First-principles data

crystal & space group & case & theory & remark & result \\
\hline
gaseous Ga(NEtMe)3 & - & name: tris(ethylmethylamido)gallium & ωB97X-D3(BJ) & - & vibrational zero-point energy 9.077 eV \\
formation of neutral [Ni(C$_{6}$H$_{4}$O$_{2}$)(H$_{2}$O)$_{4}$] and H⁺ from the [Ni(C$_{6}$H$_{5}$O$_{2}$)(H$_{2}$O)$_{4}$]⁺ cation in water & - & ligand, in any protonation state: catecholate & PBE0-D3(BJ)/SMD//B3LYP-D4 with 12 explicit outer waters & the same calculation in ωB97M-V/SMD missed its lab check; the method's mean absolute error on like measurements is 2.2 log units & acidity constant pK_a at 25 °C 2.3 \\
the reaction MoO2F2* + AlH2* → AlH2F* + MoO2F* on Mo(110) & - & - & rev-vdW-DF2 & a lower path, on which other bonds change too, may exist & Mo-F separation at the saddle point for the dissociating bond 2.07 angstrom; F–Al distance in the transition state, forming bond 2.79 angstrom; ν$_{imag}$ of the transition state (magnitude, slab frozen) 85 cm-1; net Bader charge of the adsorbate at the transition state -1.95 e; change in forward activation energy on including zero-point energy -0.01 eV \\
Al(C$_{2}$H$_{5}$)F(a) → AlF(a) + C$_{2}$H$_{5}$(a) at the Al-terminated RuAl(100) surface & - & - & optB88-vdW//rev-vdW-DF2 & this method puts whole depositions too far uphill & reaction energy with each species adsorbed separately 0.32 eV \\
antipolar orthorhombic (Pbca) Hf0.5Zr0.5O2 with Lu on 6.25% of the cation sites and compensating vacancies on 1.56% of the O sites & - & stress-free, one quasi-random Hf15Zr15Lu2O63 cell & r2SCAN+rVV10 & - & average Bader charge of Lu 2.20 e; average Bader charge of Hf 2.73 e; average Bader charge of Zr 2.69 e; average Bader charge of O -1.36 e \\
methylated a-SiO$_{2}$ (SiOCH model) with 2.8 Si-CH$_{3}$ and 1.4 OH per nm² & - & inhibitor layer of butyl(dimethylamino)dimethylsilane (bound by SiMe2(nBu)(NMe2) + H* → SiC6H15* + C2H7N), 1.45 nm² cell & r2SCAN+rVV10 & this method missed its lab check on layers' densities and losses; another form might fill its gaps; one patch of a glass that a learned potential made; the slab may have a lower form & saturation packing density, limited by available sites or by a loss of over 0.5 eV in energy gain relative to the first molecule 0.7 molecules per nm² \\
loss of one H atom from adsorbed CH$_{3}$CHO to the Ir(211) surface, leaving CH$_{3}$CO* and H* & - & - & RPBE//rev-vdW-DF2 & - & activation barrier relative to the adsorbed reactant 0.05 eV; transition-state energy relative to the gas-phase reactant -0.80 eV \\
O-site N in amorphous In-Zn mixed oxide ([In]:[Zn] = 5:1) & - & at an O site originally bonded to In at 2.08 Å, In at 2.13 Å, In at 2.17 Å, In at 2.27 Å & HISS & a learned potential made the glass; not checked against measurements, and a related check on crystals missed; a single hole may be bound too weakly; one site in one model & U_eff -0.26 eV \\
O-precovered Ru(0001) (3.9 O per nm²) with adsorbed C$_{2}$H$_{2}$ & - & 1.02 nm² cell & rev-vdW-DF2 & - & minimum adsorbate–surface C–Ru distance 2.15 angstrom; C-H bond length of the adsorbed species 1.10 angstrom; C–C bond length in the adsorbate 1.42 angstrom \\
InGaZnO$_{4}$ & P2/m & ($\mathrm{V_{O}}$ + $\mathrm{V_{O}}$) complex, with its cations ordered, on the O site with 3 In + 1 Zn neighbours at a mean 2.12 Å and the O site with 3 In + 1 Zn neighbours at a mean 2.12 Å, net spin 1 μB at charge +1 and 0 μB at charge 0, in a metastable form at charge 0 & HISS + one-dimensional multiphonon theory with HSE06 coupling & one charge is never the lowest (negative U); other routes probably dominate; such values missed their lab check badly, and real capture can be far faster & direct multiphonon electron capture cross-section at 300 K, charge state +1 1.3e-17 cm² \\
carbon dangling bond (three silicon neighbors) with added fluorine near the interface between SiO$_{2}$ and the polar faces of 4H-SiC (model 3) & - & 0.9 Å into the 4H-SiC from interface 2, the C face, (000-1), of 4H-SiC against SiO2 & r2SCAN & one site in one model; a lower structure may be missing; a nearby site is lower; a lower state of another sort isn't counted; includes a wider rearrangement of the stack; the same calculation in HSE06 missed its lab check & Fermi level above the 4H-SiC VBM at which charge states 0 and -2 have equal formation energy 2.46 eV \\
Ce-doped monoclinic HfO$_{2}$ (P21/c) with 12.5% of cation sites substituted & - & clamped to the polar phase's (001) plane at +2% biaxial strain, in its own lowest orientation, one quasi-random Hf28Ce4O64 cell & HSE06 on r2SCAN+rVV10 geometries & not checked against measurements & theoretical band gap (counting any defect levels) 3.93 eV \\
Cu & Fm$\bar{3}$m & substitutional Y on the Cu site at the 1/2⟨110⟩ edge dislocation, Burgers vector 1/2⟨110⟩, line along ⟨112⟩, glide plane (111), one defect per 8.7 Å of line & r2SCAN on PBEsol geometries & this method missed its lab check & defect–dislocation binding energy, positive for attraction 0.91 eV \\
interfacial nitrogen interstitial in coincidence-matched NiAl(110)/Ru(0001) & - & one solute atom per 0.93 nm², matched at 8:15 surface cells, rotated by 30°, Ru strained by -0.2% and -2.2% & r2SCAN & this method missed its lab check; an idealized interface, with no sites tried inside the Ru; the conductor would break within itself first & Rice-Wang embrittlement energy per solute atom, signed negative for embrittlers and positive for cohesion enhancers, solute ending up on the NiAl fracture surface -0.73 eV; change in Griffith work of interfacial separation due to the solute, per unit area, solute on the NiAl free surface after cleavage -0.13 J m⁻² \\
gas-phase dissociative electron attachment e⁻ + CuCp(NMe3) → Cu(NMe3) + Cp⁻ & - & - & PBE0-D3(BJ)//ωB97X-D3(BJ) & not checked against measurements & thermodynamic threshold energy at 0 K 1.39 eV \\
the gas-phase dissociative ionization e⁻ + WCl5(NHMe2) → WCl5 + HNMe2⁺ + 2 e⁻ & - & - & ωB97M-V//ωB97X-D3(BJ) & not checked against measurements & thermodynamic threshold energy at 0 K 9.56 eV \\
AlEt3 adsorbed on a free monolayer of h-BN & - & coverage 0.74 per nm², intact & r2SCAN+rVV10 & - & minimum nonbonded Al(ads)···N(surf) distance 3.04 angstrom \\
second transition state in the aqueous oxidation of the Si-H bond of SiH2(SiH3)-H (a cluster model of silicon) by HO2⁻ & - & 3 further explicit waters, etchant at 1 mol/L, multistep oxidation; at this point: H-O forms, Si-H breaks, O-O breaks and H transfer & ωB97M-V/SMD//B3LYP-D4 & - & Si(central)–H(leaving) Wiberg index 0.51; q$_{IAO}$(central Si) 0.65 e; IAO charge on the leaving H -0.18 e \\
gaseous FeOBr⁺ & - & quintet, cation of: bromooxoiron & ωB97M-V//ωB97X-D3(BJ) & - & electronic energy of the S = 3 state relative to the S = 2 state 0.42 eV \\
hexagonal GaN & - & $\mathrm{V_{N}}$, charge +2, spin 1/2, about C3v symmetry, nucleus: N with 4 Ga at 1.90 to 1.97 Å, 1.9 Å from the atom with the most spin, mean of 3 alike & HSE06 & this charge is never the stable one & smallest-magnitude principal value of the ¹⁴N hyperfine tensor 3.13 MHz; ¹⁴N A-tensor eigenvalue of intermediate magnitude 3.17 MHz; largest-magnitude principal value of the ¹⁴N hyperfine tensor 7.45 MHz; core spin-polarisation contribution to the ¹⁴N Fermi contact term -1.28 MHz \\
amorphous Al$_{2}$O$_{3}$ film surface with an areal OH density of 7.2/nm² & - & reaction Mo(MeCp)(CO)2(NO) → Mo(MeCp)(CO)(NO)* + CO (Mo(MeCp)(CO)2(NO) = dicarbonyl(methylcyclopentadienyl)(nitrosyl)molybdenum) at a full inhibitor layer of bis(dimethylamino)dimethylsilane (bound by SiMe2(NMe2)2 + H* → SiC4H12N* + C2H7N; 1.8 per nm²), 1.11 nm² cell, gas at 10 Pa & transition-state theory on r2SCAN+rVV10 & not checked against measurements; an unconfirmed saddle; one patch of a glass that a learned potential made; the slab has a lower form; with estimated vibrations & log10(ν / s⁻¹) of the reaction out of the adsorbed state at 250 °C 11.3; log10 of the rate constant from the adsorbed state in s⁻¹ at 250 °C -7.7 \\
the reaction SiCl3OH* → SiCl3* + OH* on Si-terminated hexagonal MoSi2(10-11) & - & - & RPBE//rev-vdW-DF2 & not checked against measurements & reaction energy with each species adsorbed separately 0.01 eV \\
single Ir adatom on freestanding graphene with one C vacancy, lattice expanded 2% in both in-plane directions & - & where it lands, in a periodic sheet of 71 atoms & r2SCAN+rVV10 & - & work function of the face carrying the atom 4.18 eV \\
W(CH$_{3}$)$_{4}$ on Si-terminated tetragonal WSi$_{2}$(112) & - & - & rev-vdW-DF2 & some starts fell apart, so it may be short-lived & net Bader charge of the adsorbate -0.87 e; work-function difference between the surface with and without the adsorbate, one adsorbate per 1.24 nm² -0.64 eV; largest harmonic frequency of the adsorbed species 3019 cm-1 \\